First-principles data

monoclinic In₂BNP₂ in Cm, under uniaxial strain of -2.25% in the [001] direction by DFT-r2SCAN (remark: without LO-TO splitting) → top optical phonon 933 cm-1